First-principles data

Calculations on Ti(CH3)Cl3 on a C54 TiSi2(131) surface terminated by both Si and Ti atoms (indexed with a < b < c) with detailed balance with unit sticking on RPBE//rev-vdW-DF2 (remark: the same calculation in rev-vdW-DF2 missed its lab check on binding energies; some starts fell apart, so it may be short-lived) yield a log10 of the thermal desorption rate constant k_des in s⁻¹ at 200 °C of 3.7, a log10 of the thermal desorption rate constant k_des in s⁻¹ at 300 °C of 6.2 and a log10 of the thermal desorption rate constant k_des in s⁻¹ at 400 °C of 8.0. Calculations on CH3CH2CHCH2/Ru(10-15) with detailed balance with unit sticking on r2SCAN+rVV10//rev-vdW-DF2 (remark: the same calculation in rev-vdW-DF2 missed its lab check on binding energies) yield a log10 of the thermal desorption rate constant k_des in s⁻¹ at 200 °C of -7.0, a log10 of the thermal desorption rate constant k_des in s⁻¹ at 300 °C of -2.7 and a log10 of the thermal desorption rate constant k_des in s⁻¹ at 400 °C of 0.3. Calculations on SiH3Cl/Mo(110) with detailed balance with unit sticking on rev-vdW-DF2 (remark: this method missed its lab check on binding energies; some starts fell apart, so it may be short-lived) yield a log10 of the thermal desorption rate constant k_des in s⁻¹ at 200 °C of -10.5, a log10 of the thermal desorption rate constant k_des in s⁻¹ at 300 °C of -5.8 and a log10 of the thermal desorption rate constant k_des in s⁻¹ at 400 °C of -2.6. With detailed balance with unit sticking on optB88-vdW//rev-vdW-DF2, we obtain for adsorbed Al(C2H5)2Cl on Al/Ni-terminated NiAl(110) (remark: the same calculation in rev-vdW-DF2 missed its lab check on binding energies) a log10 of the thermal desorption rate constant k_des in s⁻¹ at 200 °C of 3.1, a log10 of the thermal desorption rate constant k_des in s⁻¹ at 300 °C of 5.6 and a log10 of the thermal desorption rate constant k_des in s⁻¹ at 400 °C of 7.3. Calculations on adsorbed CH3CHNCH3 on Al/Ir-terminated IrAl(110) with detailed balance with unit sticking on rev-vdW-DF2 (remark: this method missed its lab check on binding energies) yield a log10 of the thermal desorption rate constant k_des in s⁻¹ at 200 °C of 3.8, a log10 of the thermal desorption rate constant k_des in s⁻¹ at 300 °C of 6.4 and a log10 of the thermal desorption rate constant k_des in s⁻¹ at 400 °C of 8.2. With detailed balance with unit sticking on r2SCAN+rVV10//rev-vdW-DF2, we obtain for CH3NCH2 on CsCl-type RuSi(110) terminated by both Ru and Si (remark: the same calculation in rev-vdW-DF2 missed its lab check on binding energies) a log10 of the thermal desorption rate constant k_des in s⁻¹ at 200 °C of 4.4, a log10 of the thermal desorption rate constant k_des in s⁻¹ at 300 °C of 6.8 and a log10 of the thermal desorption rate constant k_des in s⁻¹ at 400 °C of 8.4. Calculations on NO adsorbate on Al3Ta(110), Al-terminated with detailed balance with unit sticking on RPBE//rev-vdW-DF2 (remark: the same calculation in rev-vdW-DF2 missed its lab check on binding energies) yield a log10 of the thermal desorption rate constant k_des in s⁻¹ at 200 °C of -1.5, a log10 of the thermal desorption rate constant k_des in s⁻¹ at 300 °C of 1.7 and a log10 of the thermal desorption rate constant k_des in s⁻¹ at 400 °C of 4.0. Calculations on HMe-amd adsorbed on Si-terminated MnP-type RhSi(011) (axes b < a < c) (HMe-amd: N,N'-dimethylacetamidine) with detailed balance with unit sticking on RPBE//rev-vdW-DF2 (remark: the same calculation in rev-vdW-DF2 missed its lab check on binding energies) yield a log10 of the thermal desorption rate constant k_des in s⁻¹ at 200 °C of 7.5, a log10 of the thermal desorption rate constant k_des in s⁻¹ at 300 °C of 9.2 and a log10 of the thermal desorption rate constant k_des in s⁻¹ at 400 °C of 10.4. Calculations on CH2CHOH/Co(0001) with detailed balance with unit sticking on r2SCAN+rVV10//rev-vdW-DF2 (remark: the same calculation in rev-vdW-DF2 missed its lab check on binding energies) yield a log10 of the thermal desorption rate constant k_des in s⁻¹ at 200 °C of 4.5, a log10 of the thermal desorption rate constant k_des in s⁻¹ at 300 °C of 6.7 and a log10 of the thermal desorption rate constant k_des in s⁻¹ at 400 °C of 8.3. Calculations on AlF/Rh(111) with detailed balance with unit sticking on optB88-vdW//rev-vdW-DF2 (remark: the same calculation in rev-vdW-DF2 missed its lab check on binding energies) yield a log10 of the thermal desorption rate constant k_des in s⁻¹ at 200 °C of -16.8, a log10 of the thermal desorption rate constant k_des in s⁻¹ at 300 °C of -11.1 and a log10 of the thermal desorption rate constant k_des in s⁻¹ at 400 °C of -7.2. Calculations on H2O adsorbed on Ir(111) with detailed balance with unit sticking on r2SCAN+rVV10//rev-vdW-DF2 (remark: the same calculation in rev-vdW-DF2 missed its lab check on binding energies) yield a log10 of the thermal desorption rate constant k_des in s⁻¹ at 200 °C of 8.2, a log10 of the thermal desorption rate constant k_des in s⁻¹ at 300 °C of 9.3 and a log10 of the thermal desorption rate constant k_des in s⁻¹ at 400 °C of 10.1. Calculations on AlF3/W(110) with detailed balance with unit sticking on r2SCAN+rVV10//rev-vdW-DF2 (remark: the same calculation in rev-vdW-DF2 missed its lab check on binding energies) yield a log10 of the thermal desorption rate constant k_des in s⁻¹ at 200 °C of -7.9, a log10 of the thermal desorption rate constant k_des in s⁻¹ at 300 °C of -3.7 and a log10 of the thermal desorption rate constant k_des in s⁻¹ at 400 °C of -0.7. Calculations on adsorbed SiCl2 on Ni/Si-terminated NiSi(111) with detailed balance with unit sticking on RPBE//rev-vdW-DF2 (remark: the same calculation in rev-vdW-DF2 missed its lab check on binding energies) yield a log10 of the thermal desorption rate constant k_des in s⁻¹ at 200 °C of -1.1, a log10 of the thermal desorption rate constant k_des in s⁻¹ at 300 °C of 2.0 and a log10 of the thermal desorption rate constant k_des in s⁻¹ at 400 °C of 4.2. Calculations on NiCp2 adsorbed on Ni(111) with detailed balance with unit sticking on rev-vdW-DF2 (remark: this method missed its lab check on binding energies) yield a log10 of the thermal desorption rate constant k_des in s⁻¹ at 200 °C of -1.2, a log10 of the thermal desorption rate constant k_des in s⁻¹ at 300 °C of 2.0 and a log10 of the thermal desorption rate constant k_des in s⁻¹ at 400 °C of 4.2. With detailed balance with unit sticking on RPBE//rev-vdW-DF2, we obtain for MoO2I adsorbed on Si-terminated Mo5Si3(110) (remark: the same calculation in rev-vdW-DF2 missed its lab check on binding energies) a log10 of the thermal desorption rate constant k_des in s⁻¹ at 200 °C of -9.6, a log10 of the thermal desorption rate constant k_des in s⁻¹ at 300 °C of -4.5 and a log10 of the thermal desorption rate constant k_des in s⁻¹ at 400 °C of -1.0. With detailed balance with unit sticking on rev-vdW-DF2, we obtain for adsorbed SiF4 on Si/Ti-terminated Ti5Si3(0001) (remark: this method missed its lab check on binding energies; the program warned about an electronic state) a log10 of the thermal desorption rate constant k_des in s⁻¹ at 200 °C of 1.2, a log10 of the thermal desorption rate constant k_des in s⁻¹ at 300 °C of 3.8 and a log10 of the thermal desorption rate constant k_des in s⁻¹ at 400 °C of 5.6.